First-principles data

| compound | system | theory | remark | log10 of the rate of crossing the barrier in s⁻¹ (from the gas at 1 Torr, per free site, 300 °C) | log10 of the rate of crossing the barrier in s⁻¹ (from the gas at 1 Torr, per free site, 400 °C) | log10 of the rate of crossing the barrier in s⁻¹ (from the gas at 1 Torr, per free site, 500 °C) |
|---|---|---|---|---|---|---|
| Ge(110) surface covered with adsorbed hydrogen | reaction SnH4(g) + H* → SnH3* + H2(g) (exchange with a surface group; the two bonds swap partners) at a surface Ge atom, periodic surface cell, 1.36 nm² | transition-state theory on rev-vdW-DF2//r2SCAN+rVV10 | not checked against measurements | -8.8 | -7.0 | -5.6 |